Computed values

| formula | symmetry | system | theory | result |
|---|---|---|---|---|
| rhombohedral As₂BGa | R3m, rhombohedral | at 12 GPa | PBE | a-axis length 3.581 angstrom; lattice parameter c 18.14 angstrom; volumetric mass density 5.696 g/cc; avg. NN distance rNN 2.129 angstrom; minimum first-shell distance around B 2.025 angstrom; maximum distance from B to its first-shell neighbors 2.154 angstrom |
| monoclinic Ge₅Sn₃ | Pm, monoclinic | - | r2SCAN | a-axis length 7.389 angstrom; length of lattice vector b 4.254 angstrom; lattice parameter c 7.426 angstrom; volumetric mass density 5.429 g/cc; avg. NN distance rNN 2.562 angstrom; cell angle beta (conventional cell) 109.5 degrees |